Compound, Space group, Case, Method, Remark, Result
LaTaO4, Cmc21, "Cl on O's site, site 4a at 0 0.09 0.58", r2SCAN with HSE06 band edges, "further charges may be stable; The perfect crystal gains by a distortion that a defect or a carrier set off in another calculation, so it is probably unstable at 0 K, and these numbers are for the undistorted form", unpaired electrons (charge +1) 0.00; unpaired electrons (charge 0) 1
TbNi2B2C, I4/mmm, -, DFT (r2SCAN), 4f levels left out, calculated band gap 0.0 eV
CaMnIrGe2, I-4m2, "(001) surface, ending in half a plane of Ca over Ge", DFT (r2SCAN), -, work function 2.3 eV
Y2AgCuO4, P-6m2, "(10-11) surface, terminated by a half layer of Y, with O beneath, from the bulk band edges", DFT (r2SCAN), -, electron affinity 0.9 eV
SrCu2Si, R-3m, "(10-11) surface, ending in half a plane of Si over Cu", DFT (r2SCAN), -, outer atoms move out from slab middle (Si) -0.25 Å
Ca2RhNbO6, P21/c, "(010) surface, terminated by a half layer of O, with a half layer of O, Ca, O, RhNb, O, Ca, 2 O, 2 O and Ca beneath, from the bulk band edges", DFT (r2SCAN), -, electron affinity 4.8 eV
Sc8RhPd2, C2/m, "(001) surface, Sc-terminated, with ScPd beneath", DFT (r2SCAN), -, work function 3.4 eV
ordered Mg0.8Zn0.2Se, R3m, "N replacing Se, 3a position (0, 0, 0.75), optimal growth conditions for forming this defect", r2SCAN+rVV10 with HSE06 band edges, further charges may be stable, formation energy with Fermi level at valence band top (charge +2) 2.72 eV; formation energy with Fermi level at valence band top (charge +1) 2.73 eV; formation energy with Fermi level at valence band top (charge 0) 2.42 eV; formation energy with Fermi level at valence band top (charge -1) 3.16 eV